Computed values

amorphous InGaZnO4 quenched at 3 K/ps, O atom (bonded to 2 In and 2 Ga; 1.77 Å from the defect) at an O vacancy holding one H (charge +1; as H on metal; the missing O was bonded to 3 Ga; nearest metals Ga at 1.6 Å, Ga at 2.1 Å, Ga at 2.7 Å, Ga at 2.8 Å and In at 3.3 Å) by DFT (r2SCAN) (remark: such values missed their lab check; a learned potential made the glass; includes a lasting rearrangement of the glass) => ¹⁷O C_Q 2.88 MHz, asymmetry parameter η of the electric field gradient tensor 0.57